{"formula": "a-InGaZnO4 cooled at a rate of 3 × 10¹² K/s", "case": "In atom (neighbours O at 2.08, 2.11, 2.11, 2.16, 2.23 and 2.35 Å; nearest metal In at 3.20 Å; 3.78 Å from the defect) at an O vacancy holding one H (charge 0; as H on metal; the missing O was bonded to 1 In and 2 Ga; nearest metals Ga at 1.8 Å, Ga at 2.2 Å, In at 2.4 Å, In at 3.2 Å and In at 3.7 Å)", "xc": "HSE06 on r2SCAN geometries", "remark": "a learned potential made the glass; it may ionize in a larger cell; this form is never the stable one in HSE06", "s contribution to the local spin moment in the PAW sphere [electrons]": 0.003, "p-electron spin moment of the atom within its PAW sphere [electrons]": 0.001, "net spin of d character in the atom's projector augmented-wave sphere [electrons]": 0.000}
{"formula": "amorphous phase of In-Ga-Zn-O with 2:1:3 cation stoichiometry", "case": "Zn atom (neighbours O at 1.95 and 2.05 Å; nearest metal Zn at 2.89 Å; 1.87 Å from the defect) with the most spin in its sphere at an O vacancy holding one H (charge 0; as H on metal; the missing O was bonded to 1 In and 2 Zn; nearest metals Zn at 1.9 Å, In at 2.2 Å, Zn at 2.2 Å, In at 2.8 Å and Zn at 3.1 Å)", "xc": "r2SCAN", "remark": "a learned potential made the glass; it may ionize in a larger cell; this form is never the stable one in HSE06", "s contribution to the local spin moment in the PAW sphere [electrons]": 0.163, "p-electron spin moment of the atom within its PAW sphere [electrons]": 0.063, "net spin of d character in the atom's projector augmented-wave sphere [electrons]": -0.006}
{"formula": "amorphous phase of In-Ga-Zn-O with 1:3:2 cation stoichiometry", "case": "Ga atom (neighbours O at 1.86, 1.88, 1.88 and 1.94 Å; nearest metal Ga at 3.04 Å; 3.99 Å from the defect) at an O vacancy with one H 3.6 Å away (charge 0; as H on metal; the missing O was bonded to 1 Ga and 3 Zn; the metals nearest to the vacant site are Zn at 1.4 Å, Ga at 1.8 Å, Ga at 3.2 Å, Zn at 3.4 Å and Ga at 3.6 Å)", "xc": "r2SCAN", "remark": "a learned potential made the glass; this form is never the stable one in HSE06", "s contribution to the local spin moment in the PAW sphere [electrons]": 0.003, "p-electron spin moment of the atom within its PAW sphere [electrons]": 0.002, "net spin of d character in the atom's projector augmented-wave sphere [electrons]": 0.000}
{"formula": "amorphous gallium zinc oxide with an atomic Ga:Zn ratio of 1:1", "case": "O atom (neighbours Ga at 1.83 Å (which has 4 O), Ga at 1.86 Å (4 O), Zn at 2.09 Å (3 O); 3.44 Å from the defect) at an O vacancy holding one H (charge 0; as H on metal; the missing O was bonded to 1 Ga and 3 Zn; nearest metals Zn at 1.8 Å, Ga at 1.9 Å, Zn at 1.9 Å, Zn at 2.0 Å and Zn at 3.7 Å)", "xc": "HSE06 on r2SCAN geometries", "remark": "a learned potential made the glass; it may ionize in a larger cell; this form is never the stable one in HSE06", "s contribution to the local spin moment in the PAW sphere [electrons]": 0.010, "p-electron spin moment of the atom within its PAW sphere [electrons]": 0.034}
{"formula": "amorphous In-Ga-Zn oxide (In:Ga:Zn = 1:1:2)", "case": "Ga atom (neighbours O at 1.83, 1.85, 1.88 and 1.91 Å; nearest metal Zn at 3.17 Å; 4.55 Å from the defect) at an O vacancy holding one H (charge 0; as H on metal; the missing O was bonded to 2 Ga and 1 Zn; nearest metals Ga at 1.5 Å, Zn at 2.0 Å, In at 3.0 Å, Zn at 3.2 Å and Zn at 3.3 Å)", "xc": "HSE06 on r2SCAN geometries", "remark": "a learned potential made the glass; this form is never the stable one in HSE06", "s contribution to the local spin moment in the PAW sphere [electrons]": 0.006, "p-electron spin moment of the atom within its PAW sphere [electrons]": 0.005, "net spin of d character in the atom's projector augmented-wave sphere [electrons]": 0.001}
{"formula": "amorphous phase of In-Ga-Zn-O with 1:1:4 cation stoichiometry", "case": "Zn atom (neighbours O at 1.95, 1.97, 2.04 and 2.05 Å; nearest metal Zn at 2.84 Å; 6.15 Å from the defect) at an O vacancy holding one H (charge 0; as H on metal; the missing O was bonded to 1 In and 2 Zn; nearest metals Zn at 1.8 Å, Zn at 1.9 Å, In at 2.5 Å, Zn at 2.8 Å and In at 3.0 Å)", "xc": "r2SCAN", "remark": "a learned potential made the glass; this form is never the stable one in HSE06", "s contribution to the local spin moment in the PAW sphere [electrons]": 0.002, "p-electron spin moment of the atom within its PAW sphere [electrons]": 0.002, "net spin of d character in the atom's projector augmented-wave sphere [electrons]": 0.001}
{"formula": "amorphous gallium zinc oxide with an atomic Ga:Zn ratio of 2:1", "case": "Ga atom (neighbours O at 1.80, 1.84, 1.85 and 1.89 Å; nearest metal Ga at 2.95 Å; 4.45 Å from the defect) at an O vacancy (charge +1; the missing O was bonded to 2 Ga and 1 Zn; nearest metals Ga at 1.6 Å, Zn at 1.8 Å, Ga at 3.1 Å, Zn at 3.3 Å and Ga at 3.5 Å)", "xc": "HSE06 on r2SCAN geometries", "remark": "a learned potential made the glass; this form is never the stable one in HSE06", "s contribution to the local spin moment in the PAW sphere [electrons]": 0.004, "p-electron spin moment of the atom within its PAW sphere [electrons]": 0.004, "net spin of d character in the atom's projector augmented-wave sphere [electrons]": 0.001}
{"formula": "amorphous phase of In-Ga-Zn-O with 1:2:1 cation stoichiometry", "case": "O atom (neighbours Ga at 1.85 Å (which has 4 O), Ga at 2.03 Å (5 O), In at 2.21 Å (4 O); 3.55 Å from the defect) at an O vacancy with one H 3.4 Å away (charge 0; as H on metal; the missing O was bonded to 1 In, 2 Ga and 1 Zn; the metals nearest to the vacant site are In at 1.8 Å, Zn at 2.0 Å, Ga at 2.5 Å, Ga at 3.2 Å and Ga at 3.3 Å)", "xc": "HSE06 on r2SCAN geometries", "remark": "a learned potential made the glass; this form is never the stable one in HSE06", "s contribution to the local spin moment in the PAW sphere [electrons]": 0.004, "p-electron spin moment of the atom within its PAW sphere [electrons]": 0.054}
{"formula": "amorphous phase of In-Ga-Zn-O with 10:1:1 cation stoichiometry", "case": "In atom (neighbours O at 2.08, 2.15, 2.22, 2.24 and 2.62 Å; nearest metal In at 3.13 Å; 3.65 Å from the defect) with the most spin in its sphere at an O vacancy (charge +1; the missing O was bonded to 3 In; nearest metals In at 2.2 Å, In at 2.3 Å, In at 2.8 Å, Zn at 3.6 Å and In at 3.7 Å)", "xc": "HSE06 on r2SCAN geometries", "remark": "a learned potential made the glass; it may ionize in a larger cell; this form is never the stable one in HSE06", "s contribution to the local spin moment in the PAW sphere [electrons]": 0.110, "p-electron spin moment of the atom within its PAW sphere [electrons]": 0.052, "net spin of d character in the atom's projector augmented-wave sphere [electrons]": 0.005}
{"formula": "amorphous gallium zinc oxide with an atomic Ga:Zn ratio of 1:2", "case": "Ga atom (neighbours O at 1.86, 1.88, 1.89, 2.01 and 2.04 Å; nearest metal Ga at 2.84 Å; 4.55 Å from the defect) at an O vacancy (charge +1; the missing O was bonded to 1 Ga and 2 Zn; nearest metals Ga at 1.6 Å, Zn at 1.9 Å, Zn at 2.1 Å, Ga at 2.9 Å and Zn at 3.4 Å)", "xc": "HSE06 on r2SCAN geometries", "remark": "a learned potential made the glass; this form is never the stable one in HSE06", "s contribution to the local spin moment in the PAW sphere [electrons]": 0.004, "p-electron spin moment of the atom within its PAW sphere [electrons]": 0.005, "net spin of d character in the atom's projector augmented-wave sphere [electrons]": 0.001}
{"formula": "amorphous In-Ga-Zn oxide (In:Ga:Zn = 4:1:1)", "case": "In atom (neighbours O at 2.03, 2.19, 2.24, 2.31 and 2.39 Å; nearest metal Ga at 3.26 Å; 1.79 Å from the defect) at an O vacancy with one H 4.0 Å away (charge 0; as H on metal; the missing O was bonded to 3 In and 1 Ga; the metals nearest to the vacant site are In at 1.8 Å, In at 1.9 Å, In at 2.5 Å, In at 3.3 Å and In at 3.4 Å)", "xc": "LAK on r2SCAN geometries", "remark": "a learned potential made the glass; it may ionize in a larger cell; this form is never the stable one in HSE06", "s contribution to the local spin moment in the PAW sphere [electrons]": 0.056, "p-electron spin moment of the atom within its PAW sphere [electrons]": 0.045, "net spin of d character in the atom's projector augmented-wave sphere [electrons]": 0.006}
{"formula": "amorphous gallium zinc oxide with an atomic Ga:Zn ratio of 5:1", "case": "O atom (neighbours Ga at 1.82 Å (which has 3 O), Ga at 1.82 Å (4 O), Zn at 2.17 Å (4 O); 2.9 Å from the defect) at an O vacancy with one H 2.3 Å away (charge 0; as H on metal; the missing O was bonded to 3 Ga; the metals nearest to the vacant site are Ga at 1.8 Å, Ga at 2.0 Å, Ga at 2.2 Å, Ga at 3.1 Å and Zn at 3.4 Å)", "xc": "LAK on r2SCAN geometries", "remark": "a learned potential made the glass; this form is never the stable one in HSE06", "s contribution to the local spin moment in the PAW sphere [electrons]": 0.004, "p-electron spin moment of the atom within its PAW sphere [electrons]": 0.061}
{"formula": "amorphous phase of In-Ga-Zn-O with 3:1:1 cation stoichiometry", "case": "O atom (neighbours In at 2.12 Å (which has 4 O), In at 2.21 Å (6 O), In at 2.26 Å (5 O), In at 2.27 Å (6 O); 2.71 Å from the defect) at an O vacancy holding one H (charge 0; as H on metal; the missing O was bonded to 3 In; nearest metals In at 2.0 Å, In at 2.1 Å, In at 2.1 Å, Ga at 3.5 Å and In at 3.8 Å)", "xc": "LAK on r2SCAN geometries", "remark": "a learned potential made the glass; it may ionize in a larger cell; this form is never the stable one in HSE06", "s contribution to the local spin moment in the PAW sphere [electrons]": 0.007, "p-electron spin moment of the atom within its PAW sphere [electrons]": 0.052}
{"formula": "amorphous Ga2O3 (a-Ga2O3)", "case": "Ga atom (neighbours O at 1.77, 1.87, 1.88 and 1.89 Å; nearest metal Ga at 2.79 Å; 7.16 Å from the defect) at an O vacancy holding one H (charge 0; as H on metal; the missing O was bonded to 3 Ga; nearest metals Ga at 2.0 Å, Ga at 2.1 Å, Ga at 2.1 Å, Ga at 3.0 Å and Ga at 3.2 Å)", "xc": "LAK on r2SCAN geometries", "remark": "a learned potential made the glass; this form is never the stable one in HSE06", "s contribution to the local spin moment in the PAW sphere [electrons]": 0.002, "p-electron spin moment of the atom within its PAW sphere [electrons]": 0.002, "net spin of d character in the atom's projector augmented-wave sphere [electrons]": 0.001}
{"formula": "amorphous phase of In-Ga-Zn-O with 2:1:1 cation stoichiometry", "case": "H atom (neighbours Zn at 1.67 Å (which has 3 O), In at 1.83 Å (4 O); nearest O at 2.32 and 2.72 Å) at an O vacancy with one H 3.4 Å away (charge 0; as H on metal; the missing O was bonded to 3 In and 1 Zn; the metals nearest to the vacant site are Ga at 1.7 Å, In at 1.8 Å, In at 2.3 Å, Zn at 2.9 Å and In at 3.6 Å)", "xc": "LAK on r2SCAN geometries", "remark": "a learned potential made the glass; this form is never the stable one in HSE06", "s contribution to the local spin moment in the PAW sphere [electrons]": 0.002}
{"formula": "amorphous phase of In-Ga-Zn-O with 5:1:6 cation stoichiometry", "case": "Zn atom (neighbours O at 1.88, 1.94 and 1.96 Å; nearest metal Zn at 2.86 Å; 1.74 Å from the defect) at an O vacancy with one H 4.0 Å away (charge 0; as H on metal; the missing O was bonded to 4 Zn; the metals nearest to the vacant site are Zn at 1.7 Å, Zn at 1.9 Å, Zn at 2.0 Å, In at 2.5 Å and Zn at 3.2 Å)", "xc": "HSE06 on r2SCAN geometries", "remark": "a learned potential made the glass; it may ionize in a larger cell; this form is never the stable one in HSE06", "s contribution to the local spin moment in the PAW sphere [electrons]": 0.032, "p-electron spin moment of the atom within its PAW sphere [electrons]": 0.037, "net spin of d character in the atom's projector augmented-wave sphere [electrons]": 0.010}
{"formula": "amorphous indium gallium oxide with an atomic In:Ga ratio of 1:1", "case": "Ga atom (neighbours O at 1.83, 1.86, 1.87 and 1.90 Å; nearest metal In at 3.12 Å; 5.82 Å from the defect) at an O vacancy holding one H (charge 0; as H on metal; the missing O was bonded to 1 In and 2 Ga; nearest metals Ga at 1.8 Å, In at 2.1 Å, Ga at 2.8 Å, In at 3.5 Å and Ga at 3.7 Å)", "xc": "r2SCAN", "remark": "a learned potential made the glass; it may ionize in a larger cell; this form is never the stable one in HSE06", "s contribution to the local spin moment in the PAW sphere [electrons]": 0.006, "p-electron spin moment of the atom within its PAW sphere [electrons]": 0.003, "net spin of d character in the atom's projector augmented-wave sphere [electrons]": 0.000}
{"formula": "amorphous In-Ga-Zn oxide (In:Ga:Zn = 4:2:3)", "case": "O atom (neighbours Ga at 1.84 Å (which has 4 O), Zn at 1.97 Å (4 O), In at 2.19 Å (5 O); 3.22 Å from the defect) at an O vacancy holding one H (charge 0; as H on metal; the missing O was bonded to 2 In and 2 Zn; nearest metals In at 1.9 Å, Zn at 2.2 Å, In at 2.3 Å, Zn at 2.3 Å and In at 3.3 Å)", "xc": "LAK on r2SCAN geometries", "remark": "a learned potential made the glass; this form is never the stable one in HSE06", "s contribution to the local spin moment in the PAW sphere [electrons]": 0.009, "p-electron spin moment of the atom within its PAW sphere [electrons]": 0.073}
{"formula": "amorphous indium zinc oxide with an atomic In:Zn ratio of 1:2", "case": "O atom (neighbours Zn at 1.90 Å (which has 2 O), Zn at 2.00 Å (4 O), Zn at 2.07 Å (4 O), In at 2.12 Å (5 O); 2.78 Å from the defect) at an O vacancy holding one H (charge 0; as H on metal; the missing O was bonded to 1 In and 3 Zn; nearest metals Zn at 2.0 Å, Zn at 2.3 Å, Zn at 2.3 Å, In at 2.4 Å and Zn at 2.7 Å)", "xc": "HSE06 on r2SCAN geometries", "remark": "a learned potential made the glass; it may ionize in a larger cell; this form is never the stable one in HSE06", "s contribution to the local spin moment in the PAW sphere [electrons]": 0.009, "p-electron spin moment of the atom within its PAW sphere [electrons]": 0.070}